DFT results

AlH(CH$_{3}$)$_{2}$(ads) → AlH(CH$_{3}$)(ads) + CH$_{3}$(ads) on the Al-terminated (110) surface of Al$_{3}$Ti at a CH$_{3}$CH(CH$_{3}$)O precoverage of 3.6 nm⁻², 1.4 nm² cell / harmonic transition-state theory on RPBE//rev-vdW-DF2 (remark: the layer rearranges into a higher form than its reference, and a lower one may exist; only an estimate, as no saddle converged; may be too fast, as any rise to the separated fragments isn't counted) / lg(k$_{rev}$/s⁻¹) at 300 °C, site-normalised, unit coverages: 6.3